compound; case; functional; remark; segregation energy from an interstitial site in bulk Al3Sc (negative if bound) (most stable site) [eV]
interstitial B at the Σ11 (113)[1-10] symmetric tilt grain boundary in L12 Al3Sc; one solute atom per 1.11 nm²; r2SCAN; not checked against measurements; -1.52
Al3Sc(111) / TaN(0001) (WC type, N-terminated) coincidence interface containing interstitial O; one solute atom per 0.87 nm², matched at 1:4 surface cells, rotated by 0°, TaN strained by -1.6% and -1.6%; RPBE; "not checked against measurements; an idealized interface, with no sites tried inside the TaN"; -0.97
interstitial N at the metastable form of the coincidence interface of Al3Sc(111) with N-terminated wurtzite AlN(000-1); one solute atom per 1.16 nm², matched at 4:13 surface cells, rotated by 13.9°, AlN strained by 3.2% and 3.2%; r2SCAN; "not checked against measurements; an idealized interface, with no sites tried inside the AlN; the clean interface may be only metastable"; -2.01
C interstitial at the coincidence-site-lattice interface between Al3Sc(111) and O-terminated α-SiO2(0001) (quartz); one solute atom per 0.87 nm², matched at 3:4 surface cells, rotated by 30°, SiO2 strained by 1.7% and 1.7%; PBEsol; "not checked against measurements; an idealized interface, with no sites tried inside the SiO2; the partner has distorted; a lower structure may exist"; -1.26
F (interstitial) at the (111) Al3Sc // (0001) Ru coincidence interface; one solute atom per 0.87 nm², matched at 3:13 surface cells, rotated by 16.1°, Ru strained by 2.7% and 2.7%; PBEsol; "not checked against measurements; an idealized interface, with no sites tried inside the Ru"; -0.83